Simulation summary

Mn3CoSi4 (No. 146) | PET-OMat-S (machine-learned potential) (remark: without LO-TO splitting) | highest-frequency Γ mode without LO–TO splitting: 459 cm^-1